Computed values

Calculations on the etch step (*O)2SiF2 + Cl2(g) → (*O)SiClF2 + *OCl (Cl2 breaking the Si-O back bond; once the site has reacted with 1 HF) on amorphous SiO2 surface with 1.4 free OH/nm² (Si site with initial bond lengths Si-F 1.58, 1.58 Å and Si-O 1.59, 1.61 Å, breaking the 1.61 Å bond, 1.45 nm² cell) with HSE06-D3(BJ)//r2SCAN+rVV10 with a ωB97M-V cluster correction (remark: r2SCAN+rVV10 missed its lab check on barriers; a lower path may exist; one patch of a glass that a learned potential made; one site of one small amorphous model; other bonds change too; the surface is metastable, as it has a lower form) yield an activation barrier (from the adsorbed state) of 3.37 eV, a transition-state energy (relative to the separated reactants) of 3.01 eV, a reverse barrier of 2.49 eV and an overall barrier (largest rise from any state to a later one) of 3.37 eV.
Calculations on the reaction O-H* + InMe3 → O-InMe2* + CH4 (first ligand exchange) on GaAs(110) passivated with OH on Ga and H on As, one on each top-layer atom (1.35 nm² supercell) with r2SCAN+rVV10 (remark: this method missed its lab check on barriers) yield an activation barrier (from the adsorbed state) of 0.71 eV, a transition-state energy (relative to the separated reactants) of -0.41 eV and a reverse barrier (from the adsorbed products) of 1.55 eV.
With rev-vdW-DF2//r2SCAN+rVV10, we obtain for the etch step *HfBr3 + HBr(g) → *HfBr3-Br + H (on 1 O), where Br is shared with Hf and Hf (HBr splitting its H-Br bond; once the site has reacted with 3 HBr) on uncovered amorphous HfO2 surface (1.19 nm² supercell) (remark: not checked against measurements; a higher saddle may lie on the way; a lower path may exist; a surface atom is also pulled from its site; one patch of a glass that a learned potential made; the saddle covers only a later part of the step; the saddle may be that of another motion) an activation barrier (from the start of the path) of 0.01 eV, a transition-state energy (relative to the separated reactants) of -0.68 eV and an overall barrier (largest rise from any state to a later one) of 0.01 eV.
With HSE06-D3(BJ)//r2SCAN+rVV10, we obtain for the reaction I* + H* → HI(g) (recombinative desorption) at an adatom and the nearest rest atom (Ge-I and Sn-H) on otherwise clean 2×2 adatom reconstruction of Ge(111) (1.66 nm² supercell) (remark: r2SCAN+rVV10 missed its lab check on barriers; the saddle may be that of another motion) an activation barrier of 1.07 eV, a reverse barrier (from the adsorbed products) of 0.09 eV and an overall barrier (largest rise from any state to a later one, desorption included) of 1.45 eV.